First-principles data

ZrO2:Ba (Pca2₁, 6.25% cation-site substitution, 3.12% of O sites vacant for charge balance), (111) thin film under -2% epitaxial strain, equal biaxial, one Zr30Ba2O62 SQS supercell, single-domain, Cartesian 1 along the longest lattice vector of the polar cell, 3 along +P with fluorite as the zero of polarization
functional: r2SCAN+rVV10
remark: not checked against measurements
second-order elastic constant C11: 367 GPa
second-order elastic constant C22: 299 GPa
second-order elastic constant C33: 297 GPa
second-order elastic constant C23: 87 GPa
second-order elastic constant C13: 106 GPa
second-order elastic constant C12: 137 GPa